At the ωB97M-V//ωB97X-D3(BJ) level, the gas-phase dissociation SeMe(SH)⁻ → SeMe + SH⁻ (remark: not checked against measurements) shows a fragmentation energy at 0 K of 0.73 eV.